Simulation summary

## gaseous WCl5(OEt), name: pentachloro(ethoxo)tungsten
ωB97M-V//ωB97X-D3(BJ) results
remark: the ion is at best metastable
E(cation, optimized) − E(cation, neutral geometry): -1.05 eV

## gaseous Zn(allyl)Cl, name: (allyl)chlorozinc
ωB97M-V//ωB97X-D3(BJ) results
E(cation, optimized) − E(cation, neutral geometry): -0.48 eV

## gaseous PCl2(OSiMe3), name: dichloro(trimethylsiloxy)phosphine
ωB97M-V//ωB97X-D3(BJ) results
E(cation, optimized) − E(cation, neutral geometry): -0.92 eV

## gaseous InMe2(NiPr2), name: (diisopropylamido)dimethylindium
ωB97M-V//ωB97X-D3(BJ) results
E(cation, optimized) − E(cation, neutral geometry): -0.61 eV

## gaseous GaCl3(PH3), name: trichloro(phosphine)gallium
ωB97M-V//ωB97X-D3(BJ) results
remark: DFT may falsely share the charge between the ion's pieces
energy change on geometry relaxation after vertical ionization of the neutral (cation breaks into loosely associated fragments): -1.14 eV

## gaseous tBuSH, name: tert-butanethiol
ωB97M-V//ωB97X-D3(BJ) results
E(cation, optimized) − E(cation, neutral geometry): -0.08 eV

## gaseous SiF4(PMe3), name: tetrafluoro(trimethylphosphine)silicon
ωB97M-V//ωB97X-D3(BJ) results
energy change on geometry relaxation after vertical ionization of the neutral (cation breaks into loosely associated fragments): -2.07 eV

## gaseous HfCp(NMe2)2, name: (cyclopentadienyl)bis(dimethylamido)hafnium
ωB97M-V//ωB97X-D3(BJ) results
E(cation, optimized) − E(cation, neutral geometry): -0.25 eV

## gaseous Ir(allyl), name: (allyl)iridium
ωB97M-V//ωB97X-D3(BJ) results
E(cation, optimized) − E(cation, neutral geometry): -0.09 eV
anion energy change on optimisation from the neutral molecule's geometry: -0.02 eV

## gaseous LaCl2Br, name: bromodichlorolanthanum
ωB97M-V//ωB97X-D3(BJ) results
E(cation, optimized) − E(cation, neutral geometry): -0.94 eV
anion energy change on optimisation from the neutral molecule's geometry: -0.11 eV

## gaseous AlMe2(Me-amd), name: (N,N'-dimethylacetamidinato)dimethylaluminium
ωB97M-V//ωB97X-D3(BJ) results
E(cation, optimized) − E(cation, neutral geometry): -0.29 eV

## gaseous Zn(OH)(acac), name: (acetylacetonato)(hydroxo)zinc
ωB97M-V//ωB97X-D3(BJ) results
E(cation, optimized) − E(cation, neutral geometry): -0.39 eV

## gaseous SbI2, name: antimony diiodide
ωB97M-V//ωB97X-D3(BJ) results
E(cation, optimized) − E(cation, neutral geometry): -0.02 eV

## gaseous Hf(OtBu)4, name: tetrakis(tert-butoxo)hafnium
ωB97M-V//ωB97X-D3(BJ) results
E(cation, optimized) − E(cation, neutral geometry): -0.68 eV

## gaseous Al(MeCp)Me, name: methyl(methylcyclopentadienyl)aluminium
ωB97M-V//ωB97X-D3(BJ) results
E(cation, optimized) − E(cation, neutral geometry): -1.15 eV
anion energy at the rearranged equilibrium geometry minus that at the neutral geometry: -0.71 eV

## gaseous MnI, name: manganese monoiodide
ωB97M-V//ωB97X-D3(BJ) results
E(cation, optimized) − E(cation, neutral geometry): -0.10 eV
anion energy change on optimisation from the neutral molecule's geometry: -0.14 eV

## gaseous Ir(EtCp)(cod), name: (1,5-cyclooctadiene)(ethylcyclopentadienyl)iridium
ωB97M-V//ωB97X-D3(BJ) results
E(cation, optimized) − E(cation, neutral geometry): -0.54 eV

## gaseous SiHClI, name: chloroiodosilyl radical
ωB97M-V//ωB97X-D3(BJ) results
E(cation, optimized) − E(cation, neutral geometry): -1.00 eV
anion energy change on optimisation from the neutral molecule's geometry: -0.90 eV

## gaseous TaCl2Br3, name: tribromodichlorotantalum
ωB97M-V//ωB97X-D3(BJ) results
cation relaxation energy (E_rearranged − E_neutral geometry): -0.97 eV
anion energy change on optimisation from the neutral molecule's geometry: -0.24 eV

## gaseous AlMe3(C2H4), name: (ethylene)trimethylaluminium
ωB97M-V//ωB97X-D3(BJ) results
E(cation, optimized) − E(cation, neutral geometry): -0.94 eV

## gaseous MoO2(NMe2)2, name: bis(dimethylamido)dioxomolybdenum
ωB97M-V//ωB97X-D3(BJ) results
E(cation, optimized) − E(cation, neutral geometry): -0.26 eV

## gaseous CuI2, name: copper diiodide
ωB97M-V//ωB97X-D3(BJ) results
remark: a ground state's spin is unsure
E(cation, optimized) − E(cation, neutral geometry): -0.03 eV

## gaseous Zn(NMe2)2, name: bis(dimethylamido)zinc
ωB97M-V//ωB97X-D3(BJ) results
E(cation, optimized) − E(cation, neutral geometry): -0.24 eV

## gaseous SeOF, name: fluorooxoselenium
ωB97M-V//ωB97X-D3(BJ) results
E(cation, optimized) − E(cation, neutral geometry): -0.19 eV
anion energy change on optimisation from the neutral molecule's geometry: -0.23 eV